First-principles data

PBE0 gives Bi2Ca2SrBaS in #42 (remark: doubtful: it includes the strain energy of another functional's geometry) an excess enthalpy over a mechanical mixture of I4/mmm Sr2Ca2Bi2S and I4/mmm Ba2Ca2Bi2S of 1.564 meV per atom.